DFT results

Formula  Symmetry  System  Method  Remark  Result
wurtzite-structure GaN containing 4.17 at.% magnesium and 4.17 at.% germanium relative to total cations  -  σ = 0, single SQS configuration, Ga44Mg2Ge2N48  r2SCAN+rVV10  -  theoretical density 5.999 g cm⁻³; effective polar phonon frequency perpendicular to c 555 cm⁻¹; effective polar phonon frequency along the c axis 532 cm⁻¹
a-HfO2 slab with 6.7 surface OH per nm²  -  tetrakis(ethylmethylamido)hafnium adsorbed on a full inhibitor layer of trimethoxy(propyl)silane (bound by Si(nPr)(OMe)3 + H* → SiC5H13O2* + CH4O; 2.5 per nm²), less one molecule per cell,, cell footprint 1.19 nm², gas pressure set to 10 Pa  transition-state theory on rev-vdW-DF2//r2SCAN+rVV10  not checked against measurements; crowded by its periodic images; one patch of a glass that a learned potential made; with estimated vibrations  log10 of the equilibrium fractional coverage by the intact molecule at 250 °C, ignoring reactions -9.0
decomposition of an adsorbed C6 chain to adsorbed CCCC and adsorbed C2 on aluminum-terminated RuAl(100)  -  chain-C6: a chain of bare carbon atoms  r2SCAN+rVV10//rev-vdW-DF2  not checked against measurements  ΔrE for separately adsorbed species 0.18 eV
reaction Ru(EtCp)2* → Ru(EtCp)* + (EtCp)* on Ru(0001) precovered with 1.3 (EtCp) per nm²  -  in-plane cell area 1.59 nm²  harmonic transition-state theory on r2SCAN+rVV10//rev-vdW-DF2  the same calculation in rev-vdW-DF2 missed its lab check on clean surfaces' barriers; DFT didn't follow the whole path; may be too fast, as any rise to the separated fragments isn't counted  log10 kf(200 °C) in s⁻¹ -2.8; log10 kf(300 °C) in s⁻¹ 0.0; log10 kf(400 °C) in s⁻¹ 1.9; log10 of the reactive sticking coefficient at 300 °C, neglecting site blocking by the layer -5.0
orthorhombic antipolar Hf0.5Zr0.5O2 (space group No. 61, Pbca) containing silicon on 6.25% of its cation sites  -  εxx = εyy = -2% referred to the polar phase's (111) plane, this phase's own lowest-energy orientation, one SQS realization, Hf15Zr15Si2O64  r2SCAN+rVV10  -  ECN(Si) 5.2; average bond length lav of Si 1.799 Å; ECN(Hf) 6.7; average bond length lav of Hf 2.122 Å; ECN(Zr) 6.7; average bond length lav of Zr 2.133 Å
MoN  Pnma, #62  Mo-site Ni (Ni_Mo)  RPBE on r2SCAN geometries  not checked against measurements; the perfect host can distort, which makes this less sure  defect formation energy of dissolved Ni, chemical potentials fixed by bulk Ni and bulk Mo 1.71 eV
sapphire (Al2O3)  -  Al-site C (C_Al), charge 0, spin 1/2, about C3 symmetry, nucleus: Al with 6 O at 1.86 to 1.96 Å, 5.72 Å from the atom with the most spin, mean of 3 alike  DD-PBE0 on HSE06 geometries  the isotropic part lacks core polarization  ²⁷Al isotropic hyperfine coupling constant 1.84 MHz; b(²⁷Al) = (A∥ − A_iso)/2 0.20 MHz
Nb  Im-3m  V on Nb's site at the top of the slip by 1/2[1-11] on (110)  RPBE on r2SCAN geometries  not checked against measurements; this method finds another magnetic state  segregation energy at the site closest to the fault plane (negative = bound) -0.025 eV; segregation energy at the lowest-energy site near the fault (negative = bound) -0.018 eV